First-principles data

When Ni3Zn [Pm-3m] is calculated with PBEsol+DMFT, the largest paramagnetic-state d-shell local moment at long times is 0.233 μB, the instantaneous d-shell moment (maximum over sites) is 0.991 μB and the QP mass enhancement is 1.985. When LiCo2GaO4 [I-42m] is calculated with PBEsol+DMFT (remark: not the ground state), the largest paramagnetic-state d-shell local moment at long times is 2.857 μB and the instantaneous d-shell moment (maximum over sites) is 2.883 μB.